Computed values

| crystal | space group | case | functional | remark | result |
|---|---|---|---|---|---|
| β-gallium sesquioxide | - | beryllium substitutional on gallium, charge 0, spin 1/2, on the Ga site with 4 O at a mean 1.84 Å, about Cs symmetry | HSE06 | - | net spin on all the Be atoms -0.01 electrons; net spin on all the Ga atoms -0.02 electrons; net spin on all the O atoms 1.02 electrons |
| monoclinic hafnium(IV) oxide | P2<sub>1</sub>/c | beryllium substitutional on hafnium, charge -1, spin 1/2, about C1 symmetry | r2SCAN on HSE06 geometries | this charge is never the stable one | net spin on all the Be atoms 0.00 electrons; net spin on all the Hf atoms -0.03 electrons; net spin on all the O atoms 1.03 electrons |
| 4H-SiC | P63mc | Be on Si's site next to vanadium (V, which isn't a vacancy) on Si's site, 4H polytype, charge 0, spin 1/2, on the hexagonal site of Si and the quasi-cubic site of Si, about C1 symmetry | DD-PBE0 on HSE06 geometries | - | net spin on all the Be atoms 0.06 electrons; net spin on all the C atoms 0.88 electrons; net spin on all the Si atoms 0.05 electrons; net spin on all the V atoms 0.01 electrons |